Computed values

Compound  Space group  System  Theory  Work function [eV]
orthorhombic La2InGe  Amm2  (1 1 0) surface, 9.4 Å thick  r²SCAN+SOC  3.3
Cu7Zn2Ga2  Imm2  (010) surface, 16.2 Å film  MS-B86bl  4.2